Simulation summary

1. He2CoFeF6 in P4/mmm: r2SCAN+U fit to orders spin-wave bandwidth from exchange constants fitted to magnetic orderings 108 meV, Weiss constant from a fit to ordered spin states -832 K, magnon velocity from energy mapping 28.4 km/s, MFA antiferromagnetic transition temperature T_N by energy-mapping analysis 768 K
2. V₂MnCs₂O₆Br₂ in Cmm2: r2SCAN+U fit to orders spin-wave bandwidth from exchange constants fitted to magnetic orderings 8 meV, Weiss constant from a fit to ordered spin states -85 K, magnon velocity from energy mapping 5.4 km/s, MFA antiferromagnetic transition temperature T_N by energy-mapping analysis 81 K
3. K2NiCoF6 in P4/mmm: r2SCAN+U fit to orders spin-wave bandwidth from exchange constants fitted to magnetic orderings 67 meV, Weiss constant from a fit to ordered spin states -232 K, magnon velocity from energy mapping 16.1 km/s, MFA antiferromagnetic transition temperature T_N by energy-mapping analysis 237 K
4. Rb3Cr4F12 in R-3m: r2SCAN+U fit to orders spin-wave bandwidth from exchange constants fitted to magnetic orderings 74 meV, Weiss constant from a fit to ordered spin states 150 K, spin-wave stiffness D from energy mapping 54 meV Å²
5. cesium chromium tribromide in Cmcm: r2SCAN+rVV10 fit to orders spin-wave bandwidth from exchange constants fitted to magnetic orderings 34 meV, Weiss constant from a fit to ordered spin states -231 K, magnon velocity from energy mapping 14.9 km/s
6. perovskite sodium manganese trifluoride: r2SCAN+U fit to orders spin-wave bandwidth from exchange constants fitted to magnetic orderings 9 meV, Weiss constant from a fit to ordered spin states -87 K, magnon velocity from energy mapping 3.3 km/s, MFA antiferromagnetic transition temperature T_N by energy-mapping analysis 87 K [measured: Curie-Weiss temperature = -117 K (distorted perovskite, from high-temperature susceptibility)]
7. VLiOF₃ in P2₁: r2SCAN+U fit to orders spin-wave bandwidth from exchange constants fitted to magnetic orderings 173 meV, Weiss constant from a fit to ordered spin states 170 K, spin-wave stiffness D from energy mapping 16 meV Å²
8. PdNiF₆ in R-3: r2SCAN+U fit to orders spin-wave bandwidth from exchange constants fitted to magnetic orderings 7 meV, Weiss constant from a fit to ordered spin states 14 K, spin-wave stiffness D from energy mapping 23 meV Å² [measured: Curie-Weiss temperature = 4 K (LiSbF6 type)]
9. CoNiF₆ in C2/m: r2SCAN+U fit to orders spin-wave bandwidth from exchange constants fitted to magnetic orderings 115 meV, Weiss constant from a fit to ordered spin states -200 K, magnon velocity from energy mapping 23.3 km/s, MFA antiferromagnetic transition temperature T_N by energy-mapping analysis 332 K
10. MnCsCl₄ in P4/mbm: r2SCAN+U fit to orders spin-wave bandwidth from exchange constants fitted to magnetic orderings 130 meV, Weiss constant from a fit to ordered spin states 504 K, MFA antiferromagnetic transition temperature T_N by energy-mapping analysis 504 K
11. nickel trifluoride in C2/c: r2SCAN+U fit to orders spin-wave bandwidth from exchange constants fitted to magnetic orderings 233 meV, Weiss constant from a fit to ordered spin states 278 K, spin-wave stiffness D from energy mapping 342 meV Å²
12. V₃O₅F in Pm: r2SCAN+U+rVV10 fit to orders spin-wave bandwidth from exchange constants fitted to magnetic orderings 220 meV, Weiss constant from a fit to ordered spin states 202 K, spin-wave stiffness D from energy mapping 160 meV Å²